Simulation summary

Experiment gives undoped SiC (α (hexagonal), P63mc) a band gap of 2.9 eV. When Ga on the Si site (site 6 of 6) in carborundum in Cm, #8 (1 in 12) is calculated with PBEsol+D3, the calculated widest gap near the Fermi level is 0.405 eV and the calculated gap between filled and empty levels is 0.000 eV.